First-principles data

r²SCAN predicts that orthorhombic CaAgAs (Pnma) has a formation energy relative to the convex hull of 14 meV per atom, a cohesion energy of 3.50 eV atom⁻¹ and a mass density of 5.75 g cm⁻³.
r²SCAN predicts that Sr2PoO4 (Pbam) has a formation energy relative to the convex hull of 0.0 meV per atom, a cohesion energy of 4.71 eV atom⁻¹, a mass density of 6.52 g cm⁻³ and a formation energy per atom including spin-orbit coupling of -2.167 eV atom⁻¹.